DFT results

According to RPBE, Al substituting for Ru at the Σ5 (210)[001] symmetric tilt grain boundary in CsCl-type RuAl (0.84 solute atoms per nm²) (remark: not checked against measurements) has a most-stable-site segregation energy, bulk RuAl same-site reference, negative when bound of -1.57 eV.

According to r2SCAN+rVV10//rev-vdW-DF2, the elementary step CHNH$_2$* → CNH$_2$* + H* on the Ni-terminated (100) surface of δ-Ni$_2$Si (axes b < a < c) (remark: the same calculation in rev-vdW-DF2 missed its lab check) has an E$_a$ from the adsorbed reactant of 0.81 eV.

At the hybrid DFT (HSE06) level, Cd$_\text{Sn}$ in rutile SnO$_2$ (P4$_2$/mnm) shows a FWHM at room temperature of the luminescence from electron capture by a centre of charge -1 of 0.53 eV.

At the PBE0-D3(BJ) on r2SCAN+rVV10 geometries level, the reaction Si-O + HF → Si-F + H-O of one molecule with one Si-O bond in organosilicate glass (SiCOH) with one methyl group to each Si (modelled as Si22C22O33H66) (at one 1.63 Å bond picked for a low transition state, with the attacked Si bonded to 3 O and 1 C, and the leaving O to 2 Si at an angle of 132° to the bond) (remark: not checked against measurements; the glass is a bond-switching model) shows an E(pre-reaction complex) − E(empty glass) − E(free molecule) of -0.49 eV.

According to r2SCAN ΔSCF on r2SCAN+rVV10 geometries, a Cl atom (bonded to Zr) of intact adsorbed ZrCl4 on amorphous HfO$_2$ surface at a coverage of 6.7 OH per nm² (adsorbed at a surface density of 0.84 × 10¹⁴ per cm²) (remark: not checked against measurements; one small patch, and a learned potential made the glass; a bond of the surface opens) has a Cl 2p3/2 core-electron binding energy shift (ΔCEBE) relative to Cl bound to Zr in an isolated ZrCl$_4$ molecule of -3.06 eV, an initial-state contribution to the chlorine 2p3/2 chemical shift from chlorine bonded to zirconium in ZrCl$_4$ vapour of -2.05 eV and a Cl 2p3/2 final-state shift (screening part only) vs. Zr-bonded Cl in ZrCl$_4$(g) of -1.01 eV.

At the detailed balance with unit sticking on rev-vdW-DF2 level, Ir(CH$_2$CHCH$_2$)(CO)$_3$/Ir(111) (remark: this method missed its lab check on binding energies; a bond is so stretched that an adsorbate may be little more than its pieces; a ligand is bound by another atom than usual; some starts fell apart, so it may be short-lived) shows a log10 of the rate constant for desorption in s⁻¹ at 200 °C of -20.9, a log10 of the rate constant for desorption in s⁻¹ at 300 °C of -13.8 and a log10 of the rate constant for desorption in s⁻¹ at 400 °C of -8.8.

At the r2SCAN+rVV10//rev-vdW-DF2 level, the surface dissociation step CH$_3$CH(CH$_3$)NCH$_2$* + * → CH$_3$CH(CH$_3$)NCH* + H* on Ni/Si-terminated NiSi(111) (remark: the same calculation in rev-vdW-DF2 missed its lab check) shows an E$_a$ from the adsorbed reactant of 0.82 eV and a saddle-point energy with respect to the gaseous reactant of -2.01 eV.

At the r2SCAN+rVV10 level, a 5-atom Au cluster on clean beta-phase Si$_3$N$_4$(0001) (best structure from the search, no reaction with the substrate) (remark: this method missed its lab check; the surface is metastable, as it has a lower form) shows an energy per atom to break the cluster up completely into isolated adatoms on the surface of 0.61 eV, a dissociation energy for loss of one atom as an isolated adatom of 0.60 eV, an energy per atom above the bulk-metal reference of 0.42 eV, an E$_b$ = (E$_{slab}$ + n E$_{atom}$ − E$_{cluster}$/slab)/n of 3.40 eV and a fragmentation energy, N → 3 + 2 atoms, both fragments adsorbed of 0.19 eV.

At the r2SCAN-D4//PBE0-D3(BJ) level, the gas-phase reaction BH2(NiPr2) → BH2 + NiPr2 (remark: not checked against measurements) shows a ΔH$_{diss}$(298 K) of the bond of 513.4 kJ mol⁻¹.

According to rev-vdW-DF2, CH$_3$CH$_2$NHCH$_3$/Rh(111) (remark: this method missed its lab check on binding energies) has an adsorption Gibbs free energy ΔG$_{ads}$(T, p) at T = 200 °C and p = 10 Pa, harmonic approximation of -0.10 eV, an adsorption Gibbs free energy ΔG$_{ads}$(T, p) at T = 300 °C and p = 10 Pa, harmonic approximation of 0.16 eV and an adsorption Gibbs free energy ΔG$_{ads}$(T, p) at T = 400 °C and p = 10 Pa, harmonic approximation of 0.42 eV.

According to DD-PBE0 on HSE06 geometries, Co$_\text{Si}$ in c-Si (charge -2, spin 3/2, about Td symmetry, nucleus: Si with 4 Si at 2.35 to 2.36 Å, 5.94 Å from the atom with the most spin, mean of 12 alike) (remark: sensitive to the k-mesh; the isotropic part lacks core polarization) has a ²⁹Si isotropic hyperfine coupling constant of -7.07 MHz and an A$_{dip}$(²⁹Si) (A∥ = A$_{iso}$ + 2A_dip) of -0.72 MHz.

At the r2SCAN+rVV10 level, an S atom (in F3S; bonded to 3 F, and to O of the surface) of reacted SF6 (split into F3S (on O) and 3 × F (on Mo)) on p(2×1)-O/Mo(110) (0.5 ML, threefold hollow) (adsorbed at a surface density of 0.89 × 10¹⁴ per cm²) (remark: other products may be lower) shows a S-F bond length (min) of 1.55 angstrom, a longest S–F bond length of 1.63 angstrom, a S(adsorbate)-O(surface) bond distance of 1.90 angstrom and a z coordinate relative to the highest non-hydrogen atom of the slab without adsorbate of 2.0 angstrom.